Calculated properties

Within HSE06, monoclinic ordered K0.5Na0.5Si4 (space group P21/c) is found to have a computed band-gap energy of 0.30 eV. Within r2SCAN, trigonal PbTlBa (space group P3m1) is found to have a net magnetization of 0.00 μB/atom.